Compound & Space group & Case & Method & Remark & Result \\
\hline
(2×1) Ge(001) with H termination everywhere else & - & band of the symmetric Ge-H stretch of GeH3 bonded to Ge (one mode per cell) at the reacting site before the step GeH3* → GeH* + H2(g) (at the two atoms of one dimer (Ge-GeH3 and Ge-H)), computational cell 2.6 nm² in area & r2SCAN+rVV10 & not checked against measurements; this method's intensities are noisy on Si and Ge, and weak ones by twofold or more & infrared intensity (per cell, field normal to the surface) 42 km/mol \\
rutile SnO2 & P42/mnm & interstitial Pd & r2SCAN & - & Bader charge of the Pd atom (defect charge +4) 1.40 e; Bader charge of the Pd atom (defect charge +3) 1.14 e; Bader charge of the Pd atom (defect charge +2) 0.79 e; Bader charge of the Pd atom (defect charge +1) 0.45 e \\